Calculated properties

PtCu3Al6 [P3m1] by DFT-PBEsol → volume per atom 15.0 Å^3/atom
Ga2SSe2 [Immm, #71] by PET-OMat-S (machine-learned potential) → volume per atom 21.5 Å^3/atom
CuGa2Te4 [Ama2, #40] by DFT-PBEsol → volume per atom 28.1 Å^3/atom
C2H6N4Se2 [P21/c, #14], at 4.5 GPa by r2SCAN+D3(BJ) → volume per atom 9.6 Å^3/atom